Simulation summary

monoclinic Na₂CdSnSe₂S₂ (C2) was studied in r2SCAN+rVV10, where its average electron effective mass equals 0.36 m_0.

Within r²SCAN, trigonal CsLiIrF₆ (P312) is found to have a m(Ir) of 0.51 μ_B.

tetragonal Y₂Ni₄RuGa₃ (P4̄m2) was studied in r²SCAN, where its yttrium electric field gradient (Vzz) equals -2.03 ×10²¹ V/m², its electric field gradient asymmetry η at the yttrium nucleus equals 0.03, its ruthenium electric field gradient (Vzz) equals -3.69 ×10²¹ V/m², its electric field gradient asymmetry η at the ruthenium nucleus equals 0.00, its Ru quadrupolar coupling constant CQ (absolute value) equals 41.0 MHz and its highest Ru NQR frequency equals 12.3 MHz.

tetragonal RbTl₂VSe₄ (I4̄2m) was studied in r2SCAN+rVV10, where its ΔHf equals -0.8 eV atom⁻¹.